Simulation summary

| Formula | Symmetry | Case | Method | Remark | Result |
|---|---|---|---|---|---|
| clean Al(111) | - | ordered monolayer of the carboxylic acid C8H8O2 (R-COOH → RCOO* + ½ H2, R = benzyl), 4.84 molecules/nm², 2 per cell | optB88-vdW on rev-vdW-DF2 geometries | not checked against measurements; noisy by about 0.05 eV | bare-substrate work function 4.21 eV |
| reaction HCl* → Cl* + H* on Ru/Si-terminated CsCl-type RuSi(110) precovered with 3.1 Cl per nm² | - | slab area 0.97 × 10⁻¹⁴ cm² per cell | RPBE//rev-vdW-DF2 | not checked against measurements; an adsorbed state may be short-lived | ΔE<sub>r</sub> (each adsorbed species calculated separately) -0.87 eV |
| hydroxylated wurtzite ZnO(0001), with 5.6 bridging OH per nm² | - | ordered monolayer of the aminosilane C8H21NSi (O-H* + R-SiMe2(NMe2) → O-SiMe2R* + HNMe2, R = butyl) | r2SCAN+rVV10 on rev-vdW-DF2 geometries | not checked against measurements; the polar slab has an unscreened field; a small difference, which magnifies errors | differential reaction energy per molecule from 2.22 to 2.77 molecules/nm² (negative = favorable) -1.4 eV |
| Ta(N(CH<sub>3</sub>)<sub>2</sub>)5(g) + H<sub>2</sub>O<sub>2</sub>(g) → Ta(N(CH<sub>3</sub>)<sub>2</sub>)4(OOH)(g) + HN(CH<sub>3</sub>)<sub>2</sub>(g) | - | - | ωB97X-D3(BJ) | - | S(products) − S(reactants) at 298 K and 1 bar 17.4 J/(mol K); ΔZPE of reaction 3.5 kJ mol⁻¹ |
| a single Pt adatom at an A step (with a square microfacet) of Pd(111) | - | - | transition-state theory on r2SCAN+rVV10 with PBEsol's prefactor | this method missed its lab check on barriers; the adatom is metastable, as it's lower once it enters or rearranges the surface; the slab's magnetism may be an artefact; the prefactor is assumed, and may be tenfold off | exchange-mediated step-descent rate per path, 25 °C 2.5e+09 s⁻¹; exchange-mediated step-descent rate per path, 100 °C 9.5e+09 s⁻¹; exchange-mediated step-descent rate per path, 250 °C 4.2e+10 s⁻¹ |
| gallium mononitride | - | Li atom occupying a Ga lattice site complexed with an As atom occupying a N lattice site, charge -1, spin 1/2, about C3v symmetry, nucleus: Ga with 4 N at 1.90 to 1.97 Å and 1 Li at 2.64 Å, 4.64 Å from the atom with the most spin, mean of 3 alike | DFT-HSE06 | the isotropic part lacks core polarization | smallest-magnitude principal value of the ⁶⁹Ga hyperfine tensor -2.64 MHz; intermediate-magnitude principal value of the ⁶⁹Ga hyperfine tensor -2.86 MHz; gallium-69 hyperfine parameter along the principal axis of strongest coupling 6.55 MHz |
| gaseous GeMe2I2 | - | name: diiododimethylgermane | binary-encounter-Bethe (BEB) theory on Hartree-Fock orbitals with an ωB97M-V threshold | this method missed its lab check | maximum total electron-impact ionization cross section 19.3 Å² |
| amorphous In-Zn oxide (In:Zn = 1:3) | - | Zn atom (bonded to 4 O; 2.95 Å from the defect) at an O vacancy holding two H (charge 0; as two H on metals; the missing O was bonded to 3 In and 1 Zn; nearest metals In at 1.7 Å, Zn at 2.3 Å, In at 2.4 Å, In at 2.7 Å and In at 3.6 Å) | DFT-r2SCAN | such values missed their lab check; a learned potential made the glass; the sign means little, as η is near 1 | ⁶⁷Zn quadrupole coupling constant (C_Q) -21.2 MHz; η (EFG) 1 |
| parallel MoGe<sub>2</sub>N<sub>4</sub> bilayer sliding from AbBcBbA BcCaCcB to AbBcBbA CaAbAaC stacking | - | stacking listed bottom to top, anions in uppercase | DFT (LDA) | not checked against measurements | shear-type domain boundary energy (Frenkel-Kontorova) 1.543 eV/nm; tensile domain wall energy (Frenkel-Kontorova model) 2.666 eV/nm; tensile domain-wall width w from the Frenkel-Kontorova (FK) model 10.93 nm |
| monoclinic gallium sesquioxide | - | Li in an interstitial position complexed with a S atom occupying an O lattice site, charge +1, on the O site with 3 Ga at 1.84 to 1.94 Å, atom: S with 3 Ga at 2.17 to 2.29 Å and 1 O at 2.81 Å, part of the defect | DFT-r2SCAN | - | ground-state q<sub>Bader</sub>(S) -0.97 e |
| β-phase Si<sub>3</sub>N<sub>4</sub>(0001) with mixed surface termination, 6.0 NH<sub>2</sub> plus 6.0 NH per nm² | - | etch step (*N)2(*NH)Si(NH2) + HF(g) + HF(g) → (*N)(*NH)SiF(NH2) + *NH + HF(g) (HF breaking the Si-N back bond (to *N), with a second HF as the proton's relay), periodic surface cell, 1.50 nm² in area | ωB97M-V//r2SCAN+rVV10 with a CCSD(T) cluster correction | not checked against measurements; a better way to the gas may need less | desorption energy (E<sub>des</sub>) of the gas-phase product 0.30 eV |
| AlH(CH<sub>3</sub>)<sub>2</sub> on Al/Ni-terminated NiAl(110) at an EtCp precoverage of 3.0 per nm² | - | slab area 1.64 × 10⁻¹⁴ cm² per cell | rev-vdW-DF2 | this method missed its lab check on clean surfaces; the clean surface's cell may differ in width | E<sub>ads</sub> − E<sub>ads</sub>(clean surface), positive if weaker 0.52 eV |
| reaction Si<sub>2</sub>Cl<sub>6</sub>* → SiCl<sub>2</sub>SiCl<sub>3</sub>* + Cl* on Si-terminated IrSi(011) (axes b < a < c) precovered with 10.2 P per nm² | - | slab area 1.57 × 10⁻¹⁴ cm² per cell | rev-vdW-DF2 | this method missed its lab check on clean surfaces' barriers; the surface itself rearranges; the layer rearranges into a higher form than its reference, and a lower one may exist; an adsorbed state may be short-lived; the saddle has no imaginary mode on a rigid slab; DFT didn't follow the whole path | reverse activation barrier from the separately adsorbed products 0.40 eV |
| P-4m2 InAlP<sub>2</sub> with 6.8×10²⁰ Zn atoms/cm³ occupying 6.25% of the Al positions | - | ordered alloy, neutral dopants in a periodic supercell, undoped r2SCAN lattice parameters, without SOC | TASK on r2SCAN geometries | not checked against measurements | depth of E<sub>F</sub> below the valence-band edge for rigid undoped-host bands with the same hole count 0.220 eV; N(E<sub>F</sub>) of the undoped host with rigid bands at the same hole concentration 6.5e+21 per eV per cm³ |
| wurtzite Al<sub>0.67</sub>Sc<sub>0.33</sub>N(0001) capacitor with short-circuited Mo(110) electrodes | - | 8 cation planes thick, ordered alloy with zigzag chains of the rarer cation, bcc Mo strained to fit the film, abrupt single-domain model, with Al in place of the metal of the electrode's first plane at its top interface, polarized away from the top interface | HSE06 band edges on the r2SCAN+rVV10 line-up | this method missed its lab check; an electrode reconstructed | electron barrier height for polarization directed away from the interface 1.07 eV; electron barrier Φ<sub>e</sub> at the interface with positive bound polarization charge 1.81 eV; depth of the valence-band maximum below the electrode Fermi level (P away from the interface) 3.25 eV; E<sub>F</sub> − E<sub>V</sub> at the interface that the polarisation points towards 2.51 eV |
| an α-In2Se3-type monolayer of AlGaS2Se (S-Al-Se-Ga-S from the bottom) | - | the polar form is the one with its fourfold metal below, lowest form kept from a search in a 1×2 cell, on the polar form's lattice, space group P3m1 | r2SCAN+rVV10 | not checked against measurements; only roughly relaxed, and may have returned to the polar or another known form | ΔE<sub>tot</sub> w.r.t. the polar polymorph -342.00 meV per 5-atom cell; magnitude of ΔV across it 1.80 V; out-of-plane distance Δz between the two surface atomic planes 6.01 Å |
| reaction HfCp2* → Hf(Cp)* + (Cp)* on Hf/N-terminated HfN(100) | - | - | harmonic transition-state theory on RPBE//rev-vdW-DF2 | DFT didn't follow the whole path | log10 k<sub>f</sub>(200 °C) in s⁻¹ 6.4; log10 k<sub>f</sub>(300 °C) in s⁻¹ 7.7; log10 k<sub>f</sub>(400 °C) in s⁻¹ 8.7; log10 of the reverse rate constant in s⁻¹ at 300 °C, per site at unit coverages 4.8 |
| zircon-type ZrSiO<sub>4</sub> | - | N atom occupying an O lattice site complexed with an Al atom occupying a Si lattice site, energetically preferred configuration in each charge state | DD-r2SCAN | the supercell may bias an open shell's anisotropy; not checked against measurements | lowest diagonal component of the elastic dipole tensor in its principal axes, for charge state +3 and a Fermi level at the valence band edge (positive if it swells the crystal) 1.0 eV; elastic dipole P<sub>mid</sub> (intermediate eigenvalue, positive for outward expansion of the crystal), charge +3, E<sub>F</sub> = VBM 11.6 eV; largest eigenvalue of the defect force-dipole tensor at charge +3, with the Fermi level at the valence band edge (positive when the defect expands the lattice) 21.2 eV |
| amorphous phase of In-Ga-Zn-O with 1:3:6 cation stoichiometry | - | O atom (bonded to 4 Zn; 3.90 Å from the defect) at an O vacancy holding one H (charge -1; as H on metal; the missing O was bonded to 1 Ga and 3 Zn; nearest metals Zn at 1.5 Å, Ga at 1.7 Å, Zn at 2.0 Å, Zn at 2.3 Å and Ga at 3.5 Å) | DFT-r2SCAN | not checked against measurements; a learned potential made the glass; metals trap two of the electrons, and in HSE06 such forms are almost never as stable as charge +1; without the cell's charged background, about 0.2 eV higher per unit of positive charge; with the core hole its sign may differ | initial-state O 1s binding energy relative to the average for oxygen in the defect-free film -0.20 eV; O 1s binding energy shift in the initial-state approximation, relative to the same atom without the defect -0.03 eV |
| HfZrO4 | Pc | Sr on Hf's site next to Y on Hf's site, polar orthorhombic phase, Hf and Zr in alternate (001) planes, charge 0, spin 1/2, about C1 symmetry, nucleus: Y with 8 O at 2.11 to 2.53 Å, part of the defect, 4.35 Å from the atom with the most spin | DFT-HSE06 | a lower, rearranged state exists | ∫(ρ↑ − ρ↓) dV over the atom's Voronoi cell 0.001 electrons; p contribution to the site's PAW-sphere spin magnetisation 0.001 electrons |
| bare, distorted (100) surface of cubic TaN | - | surface Ta atom (bonded to 5 N, and to F of the adsorbate; 0.5 Å below the adsorbate-free surface's top heavy atom; one of 4 alike) beside reacted SF4 (split into S (on Ta) and 4 × F (on Ta)), 0.65 nm⁻² coverage | RPBE ΔSCF on r2SCAN+rVV10 geometries | its lab check passed, but had no case like this; the thin slab distorts; the surface is metastable, as it has a lower form; the slab is probably too thin, so it may be 0.4 eV off; other products may be lower | ΔBE(Ta 4f7/2) vs. the substrate peak 0.32 eV |
| CuAu-type In<sub>0.5</sub>Ga<sub>0.5</sub>As | - | Te atom occupying an As lattice site complexed with a Be atom occupying a Ga lattice site, In and Ga in alternate (001) planes (the real alloy is mostly random), charge 0, atom: In with 3 As at 2.60 to 2.61 Å and 1 Te at 2.84 Å, 2.8 Å from the defect | PBEsol ΔSCF on r2SCAN geometries | such values missed their lab check, which had only other elements; one k-point can split like atoms by about 0.3 eV | ΔE<sub>B</sub>(In 3d) relative to the perfect crystal 0.19 eV |
| Al2O3 on As-terminated GaAs(001) | - | As atom (bonded to 1 As at 2.48 Å, 2 Ga at 2.49 to 2.57 Å and 1 Al at 2.72 Å; 2.5 Å from the defect's centre; 0.9 Å into the GaAs from the interface) at an As dangling bond (backed by two Ga and one Al) (charge +1; 1.0 Å into the GaAs from the interface) in a stack | DFT-HSE06 | one small model of the interface | arsenic partial atomic charge (IAO scheme, ground state) -0.06 e |
| adsorbate-free amorphous Al<sub>2</sub>O<sub>3</sub> | - | one impact of a neutral 15 eV Ar atom, normal impact, 0.1 Å off the highest Al site, straight-line path 0.10 Å from an Al 0.5 Å beneath the top and 1.69 Å from an O at the top, slab temperature 0 K, depth zero at the host's top atom, positive beneath and negative above it | r2SCAN molecular dynamics | one trajectory, not a mean; a learned potential made the glass | projectile depth after 69.5 fs -1.15 Å; projectile depth after 95.3 fs -1.55 Å; projectile depth after 121.6 fs -1.96 Å |
| clean Si(111)-2x2, adatom model | - | reaction SbCl3(g) → SbCl2* + Cl* (dissociative adsorption; SbCl2 goes to the Si rest atom and Cl to the Si adatom) at an adatom and the nearest rest atom (bare Si and bare Si), slab model with a 1.54 nm² lateral cell | HSE06-D3(BJ)//r2SCAN+rVV10 | r2SCAN+rVV10 missed its lab check on barriers | E<sub>a</sub> (relative to the adsorbed state) -0.08 eV; E<sub>TS</sub> relative to separated reactants -1.11 eV; overall barrier height, largest energy difference between any state and a later, higher one 0.00 eV |
| α-cristobalite SiO<sub>2</sub>(101) with 4.9 Q³ silanols/nm² | - | S atom (in C2H6OSSb; bonded to H and Sb) of the adsorbed product of the step O-Sb(OEt)2* + H2S → O-Sb(OEt)(SH)* + EtOH (earlier: Sb(OEt)3 binds at O-H and loses OEt as EtOH), 0.61 nm⁻² coverage | HSE06 ΔSCF on r2SCAN+rVV10 geometries | its lab check passed, but had no case like this; the product may have lower forms; less sure, as electrons probably drifted into a level that the hole pulls down | binding energy E<sub>b</sub> of the sulfur 2p3/2 level with respect to the vacuum level of the surface without adsorbates (calibrated to one measured line) 168.31 eV |
| CNH* dissociation into NH* and C* on the Al-terminated Ni<sub>2</sub>Al<sub>3</sub>(10-11) surface | - | - | harmonic transition-state theory on r2SCAN+rVV10//rev-vdW-DF2 | the same calculation in rev-vdW-DF2 missed its lab check on barriers | log10 k<sub>f</sub>(200 °C) in s⁻¹ 1.5; log10 k<sub>f</sub>(300 °C) in s⁻¹ 3.5; log10 k<sub>f</sub>(400 °C) in s⁻¹ 5.0; log10 of the reverse rate constant in s⁻¹ at 300 °C, per site at unit coverages -12.2 |
| amorphous In-Ga oxide (In:Ga = 2:1) | - | O atom (of a hydroxyl; neighbours Ga at 1.89 Å (which has 4 O), In at 2.33 Å (6 O), In at 2.35 Å (6 O); H at 1.003 Å; 1.0 Å from the defect) at interstitial H (charge +1; as a hydroxyl; nearest metals Ga at 2.3 Å, In at 2.4 Å, Ga at 2.6 Å, In at 3.0 Å and In at 3.4 Å) | DFT-r2SCAN | such values missed their lab check; a learned potential made the glass; the sign means little, as η is near 1 | NQCC C_Q for ¹⁷O -4.54 MHz; η (EFG) 0.91 |
| post-reactive complex for TiF<sub>4</sub> + SiCl(CH<sub>3</sub>)<sub>3</sub> → TiClF<sub>3</sub> + SiF(CH<sub>3</sub>)<sub>3</sub> (ligand exchange, gas phase) | - | S = 0 | r2SCAN-D4//ωB97X-D3(BJ) | not checked against measurements | ΔH(298 K) relative to separated reactants -47.1 kJ mol⁻¹ |
| clean Mo(110) | - | band of the antisymmetric W-Cl stretch of Cl bonded to Mo and W (one mode per cell) at the reacting site after the step WCl5 → WCl4* + Cl*, computational cell 1.1 nm² in area | r2SCAN+rVV10 | such values missed their lab check in r2SCAN+rVV10; the product may have lower forms | harmonic normal-mode frequency 308 cm^-1 |
| fluorinated monoclinic HfO2(-111), with 18.3 F per nm² | - | one impact of a neutral 75 eV Ar atom, incident along the normal, aimed at a point 0.1 Å from the middle of the widest gap between the top atoms, on a line that passes 1.73 Å from F 1.0 Å above the top and 1.85 Å from F 0.3 Å above the top, slab at 0 K | r2SCAN molecular dynamics | one trajectory, not a mean | maximum depth d<sub>max</sub> of Ar below the topmost host atom (negative above it) -0.65 Å; r<sub>min</sub>(projectile–F) over the trajectory 1.51 Å; r<sub>min</sub>(projectile–Hf) over the trajectory 1.31 Å; r<sub>min</sub>(projectile–O) over the trajectory 1.87 Å; largest recoil energy imparted to any one oxygen atom of the target 1.44 eV; largest recoil energy imparted to any one hafnium atom of the target 27.76 eV |
| the reaction CH3I* → CH3* + I* on Si-terminated HfSi(210) (axes b < c < a) | - | - | RPBE//rev-vdW-DF2 | not checked against measurements | ΔE<sub>r</sub> (each adsorbed species calculated separately) -0.73 eV |